Calculations on barium erbium oxide (Ba2Er2O5) in C2/m ((010) biaxial strain, ε = +1.5%) with DFT-PBEsol yield a longest O–neighbour distance in the first coordination sphere of 3.098 angstrom and an ε⊥ (normal to the (010) plane) of -1.655 %.

Calculations on α-SrSiO3 in C2/c (-1.6% biaxial strain in the (100) plane) with DFT-HSE06 yield a longest O–neighbour distance in the first coordination sphere of 1.670 angstrom and an ε⊥ (normal to the (100) plane) of 1.286 %.

Calculations on ZnMoO4 in P2/c (-1.5% uniaxial strain along [001]) with DFT-HSE06 yield a longest O–neighbour distance in the first coordination sphere of 2.182 angstrom and a strain averaged over the two transverse directions of 0.770 %.

Calculations on Ag2CO3 in P21/m ((010) biaxial strain, ε = -0.75%) with DFT-r2SCAN yield a longest O–neighbour distance in the first coordination sphere of 1.295 angstrom and an ε⊥ (normal to the (010) plane) of 0.645 %.

With DFT-r2SCAN, we obtain for monoclinic Ga2O3 (+1% strain applied along the [010] axis) a longest O–neighbour distance in the first coordination sphere of 2.089 angstrom and a strain averaged over the two transverse directions of -0.273 %.

With r²SCAN+D3(BJ), we obtain for SO3 in P21/c ((010) biaxial strain, ε = +1%) a longest O–neighbour distance in the first coordination sphere of 1.631 angstrom and an ε⊥ (normal to the (010) plane) of -0.130 %.

With DFT-r2SCAN, we obtain for Cs2KNaOI2 in Immm ((001) biaxial strain, ε = -2.4%) a longest O–neighbour distance in the first coordination sphere of 2.364 angstrom and an ε⊥ (normal to the (001) plane) of 0.910 %.

With DFT-r2SCAN, we obtain for La4Se3O4 in Amm2 ((010) biaxial strain, ε = -0.8%) a longest O–neighbour distance in the first coordination sphere of 2.434 angstrom and an ε⊥ (normal to the (010) plane) of 0.505 %.

With r²SCAN+D3(BJ), we obtain for C2F6O3 in P-1 (under 1.5 GPa pressure) a longest O–neighbour distance in the first coordination sphere of 1.428 angstrom and a relative volume variation of -10.46 %.

Calculations on InBiO4 in Cmmm (+0.75% biaxial strain in the (001) plane) with DFT-r2SCAN yield a longest O–neighbour distance in the first coordination sphere of 2.198 angstrom and an ε⊥ (normal to the (001) plane) of -0.548 %.

With DFT-r2SCAN, we obtain for TiO2(B) in C2/m (-0.5% strain applied along the [010] axis) a longest O–neighbour distance in the first coordination sphere of 2.135 angstrom and a strain averaged over the two transverse directions of 0.161 %.

With DFT-r2SCAN, we obtain for magnesium zinc oxide (Mg3ZnO4) in Cmmm (under 6 GPa pressure) a longest O–neighbour distance in the first coordination sphere of 2.111 angstrom and a relative volume variation of -3.139 %.

With DFT-HSE06, we obtain for strontium oxide (SrO2) in Immm a longest O–neighbour distance in the first coordination sphere of 1.480 angstrom.

With DFT-HSE06, we obtain for wolframite-type MgWO4 in P2/c ((001) biaxial strain, ε = +1%) a longest O–neighbour distance in the first coordination sphere of 2.140 angstrom and an ε⊥ (normal to the (001) plane) of -0.639 %.

Calculations on Sr2Bi2O7 in Imma with DFT-HSE06 yield a longest O–neighbour distance in the first coordination sphere of 2.130 angstrom.

With HSE06+D3, we obtain for HOF in P212121 (under 1 GPa pressure) a longest O–neighbour distance in the first coordination sphere of 0.992 angstrom and a relative volume variation of -7.417 %.

With r²SCAN+D3(BJ), we obtain for β-V2O5 (-1.2% strain applied along the [100] axis) a longest O–neighbour distance in the first coordination sphere of 1.871 angstrom and a strain averaged over the two transverse directions of 0.269 %.

Calculations on scandium aluminum oxide (ScAlO3) in P21/m ((100) biaxial strain, ε = +3%) with DFT-r2SCAN yield a longest O–neighbour distance in the first coordination sphere of 2.194 angstrom and an ε⊥ (normal to the (100) plane) of -3.098 %.

Calculations on baddeleyite-type HfO2 (shear strain of +3.38% between the [001] and [010] directions) with DFT-r2SCAN (remark: doubtful: two programs disagree under PBEsol) yield a longest O–neighbour distance in the first coordination sphere of 2.290 angstrom.

With DFT-r2SCAN, we obtain for zirconium nickel oxide (Zr3NiO) in Cmcm a longest O–neighbour distance in the first coordination sphere of 2.311 angstrom.

Calculations on indium vanadium oxide (InVO4) in Cmcm ((100) biaxial strain, ε = -0.75%) with DFT-r2SCAN yield a longest O–neighbour distance in the first coordination sphere of 1.773 angstrom and an ε⊥ (normal to the (100) plane) of 0.515 %.

Calculations on SiO2 in C2221 (under 2 GPa pressure) with DFT-r2SCAN yield a longest O–neighbour distance in the first coordination sphere of 1.615 angstrom and a relative volume variation of -8.285 %.

Calculations on alpha-Bi2SeO5 ((100) biaxial strain, ε = -1.6%) with r²SCAN+D3(BJ) yield a longest O–neighbour distance in the first coordination sphere of 2.431 angstrom and an ε⊥ (normal to the (100) plane) of 1.420 %.

With DFT-r2SCAN, we obtain for strontium tantalum oxide (Sr2Ta2O7) in Cmcm a longest O–neighbour distance in the first coordination sphere of 2.154 angstrom.

Calculations on magnesium vanadium oxide (MgV2O6) in C2/m ((001) biaxial strain, ε = -1.6%) with DFT-r2SCAN (remark: doubtful: this method may have relaxed the cell to another structure than the given one) yield a longest O–neighbour distance in the first coordination sphere of 2.346 angstrom and an ε⊥ (normal to the (001) plane) of 1.707 %.

With DFT-r2SCAN, we obtain for alpha-Bi2O3 (under 10 GPa pressure) a longest O–neighbour distance in the first coordination sphere of 2.443 angstrom and a relative volume variation of -11.27 %.

With DFT-r2SCAN, we obtain for SrCuO2 in Cmcm (-1% biaxial strain in the (010) plane) a longest O–neighbour distance in the first coordination sphere of 1.948 angstrom and an ε⊥ (normal to the (010) plane) of 0.658 %.

With DFT-r2SCAN, we obtain for tungsten molybdenum oxide (WMoO4) in Cmmm a longest O–neighbour distance in the first coordination sphere of 2.051 angstrom.

Calculations on InNbO4 in Pnc2 (-2.4% biaxial strain in the (001) plane) with DFT-r2SCAN yield a longest O–neighbour distance in the first coordination sphere of 2.197 angstrom and an ε⊥ (normal to the (001) plane) of 2.809 %.

Calculations on calcium tungsten oxide (Ca3WO6) in C2/m (+1.5% strain applied along the [100] axis) with DFT-r2SCAN yield a longest O–neighbour distance in the first coordination sphere of 1.928 angstrom and a strain averaged over the two transverse directions of -0.321 %.

Calculations on C4O6 in P21/c (at 8 GPa) with r²SCAN+D3(BJ) yield a longest O–neighbour distance in the first coordination sphere of 1.378 angstrom and a relative volume variation of -20.26 %.

Calculations on Nb2O2IBr3 in P1 with r²SCAN+D3(BJ) yield a longest O–neighbour distance in the first coordination sphere of 2.065 angstrom.